## KNaMnBr4 [P2_1/m, No. 11]
r2SCAN+U+rVV10 results
first-neighbor distance r(Mn–Br): 2.47 angstrom
first-neighbor distance r(Na–Br): 2.94 angstrom
first-neighbor distance r(K–Br): 3.16 angstrom

## TiSbS3 [Pnma, No. 62]
r2SCAN+rVV10 results
magnetisation μ_0M: 0.11 T
P(E_F): 99 %

## RhCu5Au2 [I4/mmm, No. 139]
r²SCAN results
N(E_F) including spin-orbit coupling: 0.25 per eV per atom

## RbKZn2P2 [P-3m1, No. 164]
r2SCAN+rVV10 results
density-of-states mass of conduction electrons: 1.1 m_e
effective conduction band density of states (300 K): 3.1e+19 cm⁻³
energy offset of the second conduction band from the first: 0.78 eV
effective mass of a hole (m*_h): 0.45 m_e
effective hole mass for density of states calculations: 1.3 m_e
300 K effective density of valence-band states N_V: 3.6e+19 cm⁻³